Simulation summary

r2SCAN meta-GGA predicts that a complex of magnesium on the gallium site and a vacancy on the nitrogen sublattice in α-GaN (charge state 0) (remark: such values missed their lab check, which had only other elements) has an initial-state Ga 2p binding-energy shift from the perfect crystal (one atom 2.4 Å from the defect's centre) of 0.59 eV, an initial-state Ga 2p binding-energy shift from the perfect crystal (mean over 2 atoms 2.5 Å from the defect's centre) of 0.60 eV and an initial-state Ga 2p binding-energy shift from the perfect crystal (mean over 3 atoms 4.0 Å from the defect's centre) of -0.14 eV.